Computed values

formula & method & minimum adsorbate–surface Cl–Mo distance [Å] & minimum adsorbate–surface B–Mo distance [Å] & maximum Cl-B bond length within the adsorbate [Å] \\
\hline
BCl3 adsorbed on Mo(110) & rev-vdW-DF2 & 2.54 & 2.36 & 1.90 \\